r2SCAN-D4//ωB97X-D3(BJ) predicts that gaseous RhMe2 (name: dimethylrhodium) (remark: not checked against measurements; a ground state's spin is unsure) has an adiabatic ionization energy of 7.83 eV.

ωB97M-V//ωB97X-D3(BJ) predicts that gaseous GeCl2(OCH2CF3) (name: dichloro(2,2,2-trifluoroethoxo)germanium) (remark: not checked against measurements) has an adiabatic ionization energy (rearranged cation) of 7.94 eV.